Relaxed structures from a DFT study of N on C's site next to Ti on Si's site in SiC (P63mc); 4H polytype, on the C site with 4 Si at 1.88 to 1.90 Å and the Si site with 4 C at 1.88 to 1.89 Å

They can include metastable forms, forms that only their symmetry keeps from distorting, and reference structures, such as a clean host or a free molecule. Many lattices were held, and may come from another functional. Learned potentials proposed many of the starting structures, and made any amorphous part.

A supercell with the defect (79 C, 1 N, 79 Si and 1 Ti atoms, charge +1), relaxed in r2SCAN:
160
Lattice="-6.1558 10.6622 0 7.6948 -2.6655 -10.0772 -12.3116 -5.3311 0" pbc="T T T"
Si -3.082 -5.331 -10.075
Si -0.015 -5.317 -10.068
Si -4.618 -2.67 -10.075
Si -1.538 -2.666 -10.073
Si 4.621 -2.651 -10.075
Si 7.688 -2.663 -10.074
Si -6.177 -0.027 -10.07
Si -3.072 -0.022 -10.068
Si 3.078 -0.004 -10.076
Si 6.156 0.001 -10.076
Si -7.726 2.658 -10.071
Si 1.555 2.663 -10.076
Si 4.614 2.654 -10.074
Si 0.018 5.341 -10.074
C -6.156 -5.331 -8.185
C -3.079 -5.331 -8.185
C -7.697 -2.67 -8.185
C -4.618 -2.667 -8.185
C -1.539 -2.665 -8.187
C 1.538 -2.669 -8.192
C 4.617 -2.664 -8.187
C -9.235 -0.001 -8.189
C -6.16 -0.005 -8.186
C -3.078 -0.004 -8.186
C -0.003 0.001 -8.192
C 3.078 -0.002 -8.186
C -10.775 2.667 -8.185
C -7.702 2.665 -8.186
C -1.55 2.676 -8.212
C 1.539 2.666 -8.191
C -6.159 5.333 -8.186
C -3.075 5.317 -8.212
C 0.002 5.333 -8.19
C -4.622 2.664 -8.143
Si -4.619 -6.218 -7.554
Si -6.157 -3.556 -7.554
Si -3.078 -3.554 -7.557
Si -0.003 -3.551 -7.555
Si -7.7 -0.893 -7.555
Si -4.62 -0.892 -7.555
Si -1.538 -0.891 -7.555
Si 1.539 -0.889 -7.56
Si 4.619 -0.885 -7.551
Si -9.24 1.775 -7.555
Si -6.17 1.769 -7.555
Si -3.078 1.77 -7.557
Si 0.002 1.777 -7.564
Si 3.076 1.774 -7.556
Si -7.7 4.442 -7.555
Si -4.624 4.447 -7.556
Si -1.533 4.447 -7.558
Si 1.541 4.442 -7.556
Si -3.078 7.11 -7.564
Si 0 7.11 -7.556
C -9.236 -3.555 -5.662
C -6.154 -3.554 -5.652
C -3.076 -3.552 -5.661
C -10.774 -0.888 -5.663
C -7.697 -0.889 -5.662
C -4.617 -0.887 -5.66
C -1.539 -0.888 -5.663
C 1.538 -0.889 -5.666
C -12.312 1.777 -5.663
C -9.235 1.776 -5.662
C -6.16 1.775 -5.66
C -3.073 1.777 -5.664
C -0.004 1.78 -5.67
C -10.772 4.445 -5.653
C -7.694 4.443 -5.66
C -4.615 4.448 -5.664
C -1.54 4.443 -5.668
C -6.156 7.109 -5.663
C -3.078 7.105 -5.671
C -7.689 -6.216 -5.648
Si -6.148 -5.327 -5.025
Si -7.698 -2.663 -5.042
Si -4.613 -2.662 -5.045
Si -1.535 -2.663 -5.042
Si -9.235 -0.001 -5.039
Si -6.158 -0.001 -5.039
Si -3.075 0.001 -5.041
Si 0 0.002 -5.042
Si 3.075 0 -5.041
Si -10.771 2.662 -5.042
Si -7.696 2.664 -5.038
Si -4.617 2.666 -5.045
Si -1.538 2.667 -5.039
Si 1.538 2.667 -5.04
Si -9.229 5.333 -5.045
Si -6.153 5.333 -5.041
Si -3.076 5.332 -5.039
Si 0.001 5.331 -5.039
Si -4.616 7.996 -5.042
Si -1.539 7.994 -5.043
C -9.237 -5.334 -3.154
C -10.773 -2.666 -3.15
C -7.695 -2.661 -3.154
C -9.233 0 -3.151
C -3.075 0.005 -3.153
C 0.001 0.002 -3.154
C -13.854 2.662 -3.155
C -10.768 2.662 -3.154
C -4.616 2.665 -3.155
C -1.537 2.667 -3.151
C -6.149 5.33 -3.153
C -3.076 5.329 -3.152
C -7.688 7.999 -3.152
C -4.614 7.995 -3.153
C -4.608 -2.657 -3.144
C -12.311 0 -3.15
C -6.155 -0.001 -3.148
C -7.694 2.666 -3.149
C -12.292 5.341 -3.087
C -9.221 5.334 -3.143
Si -10.726 6.245 -2.555
Si -10.776 -4.442 -2.518
Si -7.72 -4.429 -2.527
Si -12.311 -1.777 -2.518
Si -9.236 -1.774 -2.52
Si -6.158 -1.775 -2.526
Si -3.061 -1.764 -2.526
Si -13.85 0.883 -2.518
Si -10.77 0.883 -2.519
Si -7.695 0.887 -2.521
Si -4.615 0.89 -2.522
Si -1.535 0.893 -2.521
Si -12.311 3.523 -2.527
Si -9.232 3.549 -2.526
Si -15.39 3.552 -2.52
Si -6.152 3.553 -2.522
Si -3.077 3.552 -2.52
Si -7.673 6.226 -2.526
Si -4.61 6.219 -2.521
Si -6.148 8.889 -2.522
C -12.318 3.446 -0.652
C -13.944 6.264 -0.65
N -10.606 6.315 -0.691
C -10.789 -4.443 -0.623
C -12.312 -1.778 -0.623
C -9.238 -1.768 -0.624
C -6.145 -1.802 -0.63
C -13.859 0.871 -0.622
C -10.766 0.878 -0.623
C -7.695 0.887 -0.626
C -4.617 0.885 -0.626
C -1.54 0.892 -0.625
C -3.081 3.547 -0.625
C -15.392 3.55 -0.625
C -9.248 3.574 -0.629
C -6.156 3.554 -0.625
C -7.674 6.229 -0.63
C -4.612 6.218 -0.625
C -9.215 8.897 -0.629
C -6.15 8.889 -0.626
Ti -12.28 5.346 -0.081
Si -6.153 0 0
Si -7.691 2.667 0
Si -9.173 5.338 -0.007
Si -10.736 8.043 -0.007
Si -4.618 7.993 0.001
